{"formula": "CdZrN₂", "sg": "R3̄m", "case": "V_Cd⁰ defect, 28-atom cell", "xc": "DFT (PBEsol)", "remark": "doubtful", "net spin moment of the cell [μB]": 0.496, "largest spin moment on one atom [μB]": 0.034}